Simulation summary

- amorphous Al2O3 surface with an OH density of 7.2 nm⁻², reaction C3H9Si* + H2O → C3H10OSi + H* at a full inhibitor layer of (dimethylamino)trimethylsilane (bound by SiMe3(NMe2) + H* → SiC3H9* + C2H7N; 2.7 per nm²), 1.11 nm² cell, gas at 10 Pa: transition-state theory on HSE06-D3(BJ)//r2SCAN+rVV10 (remark: r2SCAN+rVV10 missed its lab check on layers' densities and losses; a higher saddle may lie on the way; a lower path may exist; one patch of a glass that a learned potential made; the slab has a lower form; with estimated vibrations) log10 of the net rate per site in s⁻¹, ignoring competing reactions (150 °C) -12.2, log10 of the net rate per site in s⁻¹, ignoring competing reactions (250 °C) -9.8, log10 of the net rate per site in s⁻¹, ignoring competing reactions (350 °C) -8.1, log10 of the net rate per site in s⁻¹, ignoring competing reactions (450 °C) -6.9
- titanium disilicide (TiSi2) (space group Fddd), Ag incorporated on the Ti sublattice, rich limits set by the pure elements or spontaneous vacancies, ignoring other compounds: optB86b-vdW on r2SCAN geometries (remark: not checked against measurements) solution energy (Ti-rich, Ag from bulk Ag) 3.41 eV, solution energy (Si-rich, Ag from bulk Ag) 1.76 eV
- SiGe (F-43m) with 6.25% of the Si atoms replaced by Sn (1.5×10²¹ cm⁻³), ordered alloy, periodic array of neutral dopants, at the undoped r2SCAN lattice, no spin-orbit coupling: TASK on r2SCAN geometries (remark: not checked against measurements) shift of the valence band edge on doping (aligned at the host's cores) 0.064 eV, spectral weight kept by the valence band edge 97 %, share of the valence band edge on Sn 5.8 %, shift of the conduction band edge on doping (aligned at the host's cores) 0.003 eV, spectral weight kept by the conduction band edge 98 %, share of the conduction band edge on Sn 3.9 %
- beta-silicon nitride, Hf incorporated on the Si sublattice next to Mg incorporated on the Si sublattice, charge 0, C1 symmetry, local vibrational mode: the highest of 4, mostly of atoms other than the defect's Mg: r2SCAN meta-GGA isotope shift of the harmonic wavenumber (¹⁵N in place of ¹⁴N at an N 1.90 Å from the defect's Mg) -25.1 cm-1
- pyrrole adsorbed on bare Si(100), with buckled dimers (p(2×2)), coverage 0.85 per nm², intact: r2SCAN+rVV10 deformation energy of the surface 1.61 eV, deformation energy of the adsorbate 6.50 eV, interaction energy of the deformed adsorbate and surface -10.00 eV, nonlocal dispersion term of the adsorption energy -0.32 eV
- gaseous W4Cl16S4 in the saturated vapor over solid W4Cl16S4, molecular crystal, space group P21/c, 2 formula units per primitive cell: r2SCAN-D4//rev-vdW-DF2 (remark: the same calculation in rev-vdW-DF2 missed its lab check on differences between like compounds; melting and decomposition are ignored) mole fraction (at the temperature where the vapor pressure is 1 Torr) 2.2e-19
- adsorbed bismuth cluster of 4 atoms on single-layer WSe2, lowest form found, unreacted with the surface: rev-vdW-DF2 (remark: the same calculation in r2SCAN+rVV10 missed its lab check) binding energy per atom against isolated adatoms (positive if bound) 2.06 eV, energy to detach one atom as an isolated adatom 3.36 eV, binding energy per atom against free atoms (positive if bound) 2.40 eV, energy to split into adsorbed clusters of 2 and 2 atoms 2.92 eV
- wurtzite CdS (space group P63mc), Li on Cd's site: DD-RSH-CAM distance from the Li atom to its nearest neighbour, S (charge +1) 2.29 Å, displacement of the Li atom from the lattice site (charge +1) 0.46 Å
- free-standing (-101) slab of monoclinic (P21/c) Hf0.5Zr0.5O2 with 8 cation layers, Hf and Zr in alternate planes, at +3% biaxial strain, bare: HSE06 on r2SCAN+rVV10 geometries (remark: not checked against measurements) surface energy (mean of both faces, relative to the equally strained crystal) 1.25 J/m², energy relative to the bulk monoclinic (P21/c) phase without strain 445.9 meV per cation, energy of the equally strained crystal that it was cut from relative to the bulk monoclinic (P21/c) phase without strain 82.8 meV per cation, magnitude of the difference between its faces' vacuum levels 0.00 eV
- bare Cu(111) surface, bis(cyclopentadienyl)ruthenium adsorbed on a full inhibitor layer of acetylacetone (enol) (bound by Hacac → C5H7O2* + ½ H2; 2.7 per nm²), 1.48 nm² cell, gas at 10 Pa: transition-state theory on r2SCAN+rVV10 (remark: not checked against measurements; the inhibitors move aside, over an unknown barrier; with estimated vibrations) log10 of the equilibrium fractional coverage by the intact molecule, ignoring reactions (250 °C) -7.6
- pašavaite (Pb2Pd3Te2), r2SCAN structure, axes a < c < b: GGA-PBEsol ballistic conductance per area (across the (001) plane) 0.169 ×10¹⁵ S/m², ballistic conductance per area (across the (100) plane) 0.244 ×10¹⁵ S/m², ballistic conductance per area (across the (010) plane) 0.240 ×10¹⁵ S/m², ballistic conductance per area (across the (110) plane) 0.248 ×10¹⁵ S/m², ballistic conductance per area (across the (101) plane) 0.218 ×10¹⁵ S/m², ballistic conductance per area (across the (011) plane) 0.217 ×10¹⁵ S/m²
- amorphous indium gallium zinc oxide with an atomic ratio of In:Ga:Zn = 2:1:3, Zn atom (bonded to 4 O; 3.24 Å from the defect) at interstitial H (charge -1; as H on metal; nearest metals Ga at 1.7 Å, Zn at 2.0 Å, Zn at 2.4 Å, Zn at 2.8 Å and Zn at 3.2 Å): r2SCAN meta-GGA (remark: such values missed their lab check; a learned potential made the glass; usually not the lowest form at this charge) quadrupole coupling C_Q of ⁶⁷Zn 22.2 MHz, field-gradient asymmetry η 0.73
- aluminum (Al) (space group Fm-3m), pair of substitutional molybdenum (replacing aluminum) and interstitial oxygen atoms, 108-site supercell: PBEsol on rescaled r2SCAN geometries (remark: not checked against measurements; takes r2SCAN's k-mesh correction, which is too large for this functional; may not be converged with the k-mesh; only an order of magnitude, with no vibrational entropy) log10 of the equilibrium pairing constant (the pairs' concentration over the product of the lone atoms', all per host atom, in dilute solution at 100 °C) 2.3, log10 of the equilibrium pairing constant (the pairs' concentration over the product of the lone atoms', all per host atom, in dilute solution at 400 °C) 1.9
- amorphous indium gallium zinc oxide with an atomic ratio of In:Ga:Zn = 1:1:2, H atom (of a hydroxyl; nearest O at 0.998 and 1.76 Å; its O has Ga at 1.94 Å (which has 4 O), Zn at 2.05 Å (4 O), Zn at 2.21 Å (5 O)) at interstitial H (charge +1; as a hydroxyl; nearest metals Ga at 2.4 Å, Zn at 2.5 Å, Zn at 2.6 Å, Zn at 2.8 Å and Ga at 2.9 Å): r2SCAN meta-GGA (remark: such values missed their lab check, which had only other elements; a learned potential made the glass) quadrupole coupling C_Q of ²H 0.199 MHz, field-gradient asymmetry η 0.03
- amorphous In-Ga-Zn oxide (In:Ga:Zn = 2:3:1), In atom (bonded to 5 O; 2.94 Å from the defect) at interstitial H (charge +1; as a hydroxyl; nearest metals Ga at 2.4 Å, In at 2.6 Å, In at 2.9 Å, Zn at 3.0 Å and Ga at 3.1 Å): HSE06 on r2SCAN geometries (remark: such values missed their lab check, which had only other elements; a learned potential made the glass; includes a lasting rearrangement of the glass) quadrupole coupling C_Q of ¹¹⁵In 247 MHz
- Si-for-Co substitution at the CSL interface of B20 CoSi(001) and TiN(111) (Ti-terminated), one antisite atom per 1.15 nm², matched at 6:15 surface cells, rotated by 0°, TiN strained by 1.5% and -2.4%: r2SCAN meta-GGA (remark: not checked against measurements; an idealized interface, with no sites tried inside the TiN; the host has moments that may be an artifact; the interface was relaxed in a higher electronic state; the conductor would break within itself first) free-surface segregation energy from a substitutional site in bulk CoSi (negative if bound) (antisite atom on the CoSi fracture surface) -2.49 eV